Computed values

bare α-quartz SiO2(0001), closed by siloxane bridges, etch step (*O)SiF3 + H2O(g) → *OH + SiF3(OH)(g) (H2O breaking the last Si-O back bond; once the site has reacted with 3 HF), 1.44 nm² cell by transition-state theory on HSE06-D3(BJ)//r²SCAN+rVV10 (remark: r2SCAN+rVV10 missed its lab check on barriers) => log10 reaction rate (s⁻¹ per free site, from gas, 1 Torr, 25 °C) -10.8, log10 reaction rate (s⁻¹ per free site, from gas, 1 Torr, 250 °C) -5.3, log10 reaction rate (s⁻¹ per free site, from gas, 1 Torr, 600 °C) -2.3, log10 of the forward rate constant (s⁻¹) at 25 °C, starting from the adsorbed reactant -8.8, log10 of the forward rate constant (s⁻¹) at 250 °C, starting from the adsorbed reactant 0.1, log10 of the forward rate constant (s⁻¹) at 600 °C, starting from the adsorbed reactant 4.9